[r²SCAN, for the best-conducting or the mean polarisation] HoRh6Ge4 (space group P-6m2) (remark: above a zero of ε1 at 0.60 eV that is too damped to count): energy of the lowest plasmon for the best-conducting or the mean polarisation = 20.01 eV
[r²SCAN, for the best-conducting or the mean polarisation] G-phase Ni₁₆Sc₆Si₇ (remark: above a zero of ε1 at 2.34 eV that is too damped to count): energy of the lowest plasmon for the best-conducting or the mean polarisation = 17.70 eV
[PBEsol, for the best-conducting or the mean polarisation] Hf₄SiN₃ (space group P6₃/mmc), wavelength: 532, thickness: 10 (remark: above a zero of ε1 at 4.02 eV that is too damped to count): energy of the lowest plasmon for the best-conducting or the mean polarisation = 18.84 eV
[r²SCAN, for the best-conducting or the mean polarisation] AlMg₃La₄ (space group R3̄m) (remark: above a zero of ε1 at 0.65 eV that is too damped to count): energy of the lowest plasmon for the best-conducting or the mean polarisation = 5.00 eV
[r²SCAN, for the best-conducting or the mean polarisation] Pt₆CaP₂ (space group Pa3̄) (remark: above a zero of ε1 at 0.17 eV that is too damped to count): energy of the lowest plasmon for the best-conducting or the mean polarisation = 17.91 eV
[r²SCAN, for the best-conducting or the mean polarisation] V₆SiC₃ (space group P2₁/m) (remark: above a zero of ε1 at 1.11 eV that is too damped to count): energy of the lowest plasmon for the best-conducting or the mean polarisation = 22.44 eV
[r²SCAN, for the best-conducting or the mean polarisation] MgNbFe4 (space group F-43m) (remark: above a zero of ε1 at 0.37 eV that is too damped to count): energy of the lowest plasmon for the best-conducting or the mean polarisation = 16.72 eV
[r²SCAN, for the best-conducting or the mean polarisation] Ca2Ga3Ge (space group P3m1) (remark: above a zero of ε1 at 0.90 eV that is too damped to count): energy of the lowest plasmon for the best-conducting or the mean polarisation = 13.18 eV
[r²SCAN+rVV10, for the best-conducting or the mean polarisation] Bi₂Y₃Te (space group P3̄m1), wavelength: 1340, thickness: 10 (remark: above a zero of ε1 at 0.98 eV that is too damped to count): energy of the lowest plasmon for the best-conducting or the mean polarisation = 15.25 eV
[r²SCAN, for the best-conducting or the mean polarisation] SnCu₆Ge (space group Pmm2): energy of the lowest plasmon for the best-conducting or the mean polarisation = 15.59 eV
[r²SCAN+rVV10, for the best-conducting or the mean polarisation] Bi3SeS3 (space group P21/m): energy of the lowest plasmon for the best-conducting or the mean polarisation = 1.55 eV
[r²SCAN, for the best-conducting or the mean polarisation] AuGeTe (space group Pmn2₁), wavelength: 633, thickness: 10: energy of the lowest plasmon for the best-conducting or the mean polarisation = 1.10 eV